DFT results

1. BaBPO5 (space group P3221): r2SCAN mean Ba Bader volume 23.4 Å3, mean B Bader volume 1.2 Å3, mean P Bader volume 2.8 Å3, mean O Bader volume 15.1 Å3
2. La2Cu2AsO2Se (space group P4mm): r2SCAN mean La Bader volume 19.5 Å3, mean Cu Bader volume 14.0 Å3, mean As Bader volume 25.7 Å3, mean O Bader volume 13.1 Å3, mean Se Bader volume 27.3 Å3
3. Ca3Pd8Bi (space group R3m): r2SCAN mean Ca Bader volume 13.4 Å3, mean Pd Bader volume 20.1 Å3, mean Bi Bader volume 25.2 Å3
4. potassium vanadium fluoride (K3VF6) (space group C2/m): r2SCAN+U mean K Bader volume 19.7 Å3, mean V Bader volume 7.7 Å3, mean F Bader volume 16.4 Å3
5. Pb3V4O3F19 (space group Cc): r2SCAN+U mean Pb Bader volume 20.1 Å3, mean V Bader volume 6.5 Å3, mean O Bader volume 16.8 Å3, mean F Bader volume 13.8 Å3
6. NiIrPt2 (space group R3m): r2SCAN mean Ni Bader volume 10.2 Å3, mean Ir Bader volume 15.1 Å3, mean Pt Bader volume 15.5 Å3
7. RbZnSbTe3 (space group Cmcm): r2SCAN+rVV10 mean Rb Bader volume 29.1 Å3, mean Zn Bader volume 16.5 Å3, mean Sb Bader volume 24.2 Å3, mean Te Bader volume 43.5 Å3
8. strontium aluminum germanide (Sr3Al2Ge2) (space group Immm): r2SCAN mean Sr Bader volume 21.9 Å3, mean Al Bader volume 21.9 Å3, mean Ge Bader volume 44.5 Å3
9. CaLaNS (space group R3m): r2SCAN mean Ca Bader volume 13.2 Å3, mean La Bader volume 20.5 Å3, mean N Bader volume 19.9 Å3, mean S Bader volume 29.4 Å3
10. FO5V3 (space group Pmn2_1): r2SCAN+U mean V Bader volume 7.2 Å3, mean O Bader volume 11.8 Å3, mean F Bader volume 11.5 Å3
11. potassium sodium hydride (KNa4H5) (space group C2/m): r2SCAN mean K Bader volume 21.2 Å3, mean Na Bader volume 10.3 Å3, mean H Bader volume 18.7 Å3
12. calcium palladium fluoride (CaPd2F8) (space group C2/m): r2SCAN mean Ca Bader volume 12.1 Å3, mean Pd Bader volume 12.5 Å3, mean F Bader volume 14.9 Å3
13. titanium manganese platinum carbide (Ti2MnPtC) (space group P4/mmm): r2SCAN mean Ti Bader volume 9.3 Å3, mean Mn Bader volume 11.1 Å3, mean Pt Bader volume 26.2 Å3, mean C Bader volume 11.4 Å3
14. SrFePoO6 (space group C2): r2SCAN+U mean Sr Bader volume 17.9 Å3, mean Fe Bader volume 7.0 Å3, mean Po Bader volume 12.1 Å3, mean O Bader volume 15.6 Å3
15. NiIr2F8 (space group C2/m): r2SCAN+U mean Ni Bader volume 9.2 Å3, mean Ir Bader volume 13.1 Å3, mean F Bader volume 11.7 Å3
16. Ba3InRhO6 (space group R-3c): r2SCAN mean Ba Bader volume 22.7 Å3, mean In Bader volume 13.5 Å3, mean Rh Bader volume 11.7 Å3, mean O Bader volume 13.4 Å3
17. Rb2AsP2 (space group Fmmm): r2SCAN+rVV10 mean Rb Bader volume 29.7 Å3, mean As Bader volume 36.2 Å3, mean P Bader volume 32.5 Å3
18. Sc-Zn-Al compound Sc5Zn4Al (space group P4/mmm): r2SCAN mean Sc Bader volume 12.4 Å3, mean Zn Bader volume 24.5 Å3, mean Al Bader volume 26.6 Å3
19. β-As2Te3 (space group R-3m): r2SCAN+rVV10 mean As Bader volume 20.4 Å3, mean Te Bader volume 33.6 Å3
20. C11H10Cu2I2N2S (space group P-1): r2SCAN+rVV10 mean N Bader volume 13.0 Å3, mean H Bader volume 6.5 Å3, mean Cu Bader volume 14.5 Å3, mean C Bader volume 10.4 Å3, mean S Bader volume 18.0 Å3, mean I Bader volume 48.1 Å3
21. strontium titanium oxide (Sr2Ti6O13) (space group C2/m): r2SCAN+U mean Sr Bader volume 17.7 Å3, mean Ti Bader volume 7.2 Å3, mean O Bader volume 13.8 Å3
22. Sc6Ir5Pd (space group Cmmm): r2SCAN mean Sc Bader volume 9.6 Å3, mean Ir Bader volume 24.4 Å3, mean Pd Bader volume 21.1 Å3
23. BaAgSn (space group P63/mmc): r2SCAN mean Ba Bader volume 30.2 Å3, mean Ag Bader volume 29.8 Å3, mean Sn Bader volume 38.6 Å3
24. Ca-La-Pd-Ga compound CaLa2Pd4Ga3 (space group P-4m2): r2SCAN mean Ca Bader volume 13.2 Å3, mean La Bader volume 23.2 Å3, mean Pd Bader volume 23.8 Å3, mean Ga Bader volume 18.6 Å3
25. Ag5Ga2Al2 (space group C2/m): r2SCAN mean Ag Bader volume 18.8 Å3, mean Ga Bader volume 16.4 Å3, mean Al Bader volume 12.9 Å3
26. ClH2LuO2 (space group P2_1/m): r2SCAN+rVV10 mean Lu Bader volume 11.9 Å3, mean O Bader volume 12.8 Å3, mean H Bader volume 2.1 Å3, mean Cl Bader volume 25.8 Å3
27. C10H12MnN6O2Se2 (space group P21/c): r2SCAN+rVV10 mean Mn Bader volume 10.1 Å3, mean C Bader volume 10.4 Å3, mean O Bader volume 17.9 Å3, mean N Bader volume 17.4 Å3, mean H Bader volume 4.9 Å3, mean Se Bader volume 38.9 Å3
28. LaEuCoH6 (space group F-43m): r2SCAN mean La Bader volume 20.9 Å3, mean Eu Bader volume 18.7 Å3, mean Co Bader volume 11.0 Å3, mean H Bader volume 7.7 Å3
29. Cr-Fe-Co-Al compound CrFeCoAl (space group F-43m): r2SCAN mean Cr Bader volume 10.6 Å3, mean Fe Bader volume 15.6 Å3, mean Co Bader volume 15.1 Å3, mean Al Bader volume 5.9 Å3
30. thorium phosphide (ThP2) (space group Pnma): r2SCAN mean Th Bader volume 20.6 Å3, mean P Bader volume 22.7 Å3
31. Ca-Sn-Bi compound CaSn2Bi2 (space group R-3m): r2SCAN+rVV10 mean Ca Bader volume 16.1 Å3, mean Sn Bader volume 28.6 Å3, mean Bi Bader volume 43.2 Å3
32. Er-Tl compound Er5Tl3 (space group P6_3/mcm): r2SCAN mean Er Bader volume 21.3 Å3, mean Tl Bader volume 39.1 Å3